Calculated properties

When a neutral H self-interstitial in LiYB$_{4}$H$_{16}$ (space group P$\bar{4}$2m) (supercell of 44 atoms) is calculated with LDA, the net spin magnetisation per cell is 1 μB and the largest single-site spin moment (m$_{max}$) is 0.209 μB.
When the (110) surface of Pt3Au (space group Pmmm) (9.1 Å film) is calculated with HSE06, the work function Φ is 5.68 eV.
When CaScZnGa(110) (space group F$\bar{4}$3m) (4.9 Å thick film) is calculated with LDA, the average DOS within approximately ±0.2 eV of the Fermi level is 0.799 states/eV per atom.
When TaV$_{2}$Fe$_{3}$(101) (space group P4/mmm) (10.7 Å thick film) is calculated with r2SCAN+rVV10, the surface energy σ is 3.54 J m⁻².
When InAl$_{4}$PSb$_{4}$(100) (space group I$\bar{4}$) (4.8 Å thick film) is calculated with TASK (remark: doubtful), the work function Φ is 4.87 eV.
When substitutional Be in diamond (C) (substituted fraction x = 1/54) is calculated with r²SCAN (remark: doubtful: the moment doesn't fit the electron count, so bands are partly filled on this k-mesh), the net spin magnetisation per cell is 1.189 μB and the largest single-site spin moment (m$_{max}$) is 0.180 μB.
We ran PBEsol on Zr$_{3}$GeO (space group Cmcm) and found that its average DOS within approximately ±0.2 eV of the Fermi level is 0.408 states/eV per atom, its arithmetic mean of the Voigt and Reuss shear moduli is 81.72 GPa, its Hill-averaged Young's modulus is 210.2 GPa, its Poisson's ratio (Voigt–Reuss–Hill average) is 0.286, its polycrystalline longitudinal sound velocity is 6.087 km s⁻¹ and its speed of sound (shear waves, polycrystal) is 3.331 km s⁻¹.
We ran PET-OMat-S (machine-learned potential) on a neutral S vacancy (site 1 of 2) in a sheet of Sn2S3Te (36-atom cell, from the pure elements) and found that its formation energy is 1.18 eV.
We ran LDA on HfCu$_{4}$Zn$_{4}$(110) (space group I4/mmm) (11.9 Å thick film) (remark: doubtful: it includes the strain energy of another functional's geometry) and found that its surface energy σ is 1.45 J m⁻².
We ran MS0 on a Se dopant on a Te site (site 2 of 6) in a sheet of Bi$_{5}$SbS$_{3}$Te$_{6}$ (substituted fraction x = 1/12) (remark: doubtful: it includes the strain energy of another functional's geometry) and found that its substitutional energy is -0.32 eV.
We ran SevenNet-0 (machine-learned potential) on Hf$_{3}$VN (space group Cmcm) and found that its heat of formation is -0.71 eV per atom.
We ran PBEsol on Nb$_{5}$Mo$_{4}$ (space group I4/mmm) and found that its bulk elastic modulus is 224 GPa.
When AuCu$_{2}$InSn$_{4}$(11$\bar{2}$0) (space group P$\bar{3}$m1) (10.8 Å thick film) is calculated with LDA, the work function Φ is 4.42 eV.
We ran r2SCAN+rVV10 on La2YLuO4Te2 (space group Amm2) and found that its computed band-gap energy is 1.93 eV.
When a neutral vacant Se site (4-fold site) in Co$_{9}$Se$_{8}$ (space group I4/mmm) (Se-rich environment, 34 atoms per supercell) is calculated with PBEsol, the formation energy is 4.29 eV.
When Mg$_{3}$Pd$_{3}$Ga$_{2}$(110) (space group Cmcm) (7.7 Å thick film) is calculated with r²SCAN, the average DOS within approximately ±0.2 eV of the Fermi level is 0.393 states/eV per atom.
When Nb$_{2}$MoSe$_{2}$Te$_{4}$ (space group P3m1) is calculated with r2SCAN+rVV10, the average DOS within approximately ±0.4 eV of the Fermi level is 0.584 states/eV per atom.
We ran r²SCAN on SrAgIn$_{2}$Sn(100) (space group I4mm) (9.2 Å thick film) and found that its work function Φ is 3.77 eV.
When a 2D slab of CrSiTe$_{3}$ (space group R$\bar{3}$) (1-layer-thick film) is calculated with rSCAN, the conduction band minimum below the vacuum level is 4.50 eV.
We ran PBEsol on WMoRu$_{5}$Ir (space group Amm2) and found that its average DOS within approximately ±0.4 eV of the Fermi level is 0.853 states/eV per atom.
We ran PBEsol on RbMgAgTe$_{2}$(100) (space group I$\bar{4}$m2) (9.0 Å thick film) and found that its conduction band minimum below the vacuum level is 2.82 eV.
When Ge$_{2}$Si$_{7}$C (space group R3m) is calculated with PET-OMAD-S (machine-learned potential), the lowest ω$_{opt}$(Γ) (< 0 if imaginary) is 56.28 cm⁻¹.
When FrLiHgSe$_{2}$(100) (space group I$\bar{4}$m2) (6.6 Å thick film) is calculated with TASK, the conduction band minimum below the vacuum level is 2.83 eV.
We ran r2SCAN+SOC on Sc4PtAu3 (space group Pmmm) and found that its average DOS within approximately ±0.4 eV of the Fermi level is 0.658 states/eV per atom.
We ran r²SCAN on a neutral vacant O site (site 6 of 8) in Mg$_{3}$Cd$_{2}$Zn$_{3}$O$_{8}$ (space group P3m1) (supercell of 64 atoms) and found that its computed largest eigenvalue gap in the neighborhood of the Fermi level is 0.646 eV and its computed E$_{gap}$ (HOMO-LUMO) is 0.646 eV.
We ran HISS on WMoAl$_{2}$N$_{4}$(11$\bar{2}$0) (space group P3m1) (4.5 Å thick film) and found that its valence band maximum below the vacuum level is 3.78 eV.
We ran vdW-DF-cx on LaYScAlO6 (space group R3) and found that its heat of formation is -3.63 eV per atom.
When a 2D slab of NiV$_{2}$Se$_{6}$ (space group C2/m) (1-layer-thick film) is calculated with vdW-DF-cx, the average DOS within approximately ±0.2 eV of the Fermi level is 0.299 states/eV per atom.
When the (100) surface of TiNbMoCo (space group Imm2) (8.0 Å film) is calculated with PBEsol (remark: doubtful: the cells may differ in a second way, such as a distortion that only some of them made, so their differences needn't come from the stated change), the near-E$_{F}$ spin polarization is -5.73 % and the largest single-site spin moment (m$_{max}$) is 0.671 μB.
When Fr2GeP2 (space group Ibam) is calculated with r2SCAN+D3(BJ)-ATM, the computed largest eigenvalue gap in the neighborhood of the Fermi level is 1.312 eV and the computed E$_{gap}$ (HOMO-LUMO) is 1.312 eV.
We ran v2-sregTM on Pt$_{7}$Ag$_{5}$(001) (space group C2/m) (20.6 Å thick film) and found that its work function Φ is 5.26 eV.
When In$_{6}$P$_{5}$As (space group Pm) is calculated with HSE06, the computed largest eigenvalue gap in the neighborhood of the Fermi level is 1.182 eV and the computed E$_{gap}$ (HOMO-LUMO) is 1.182 eV.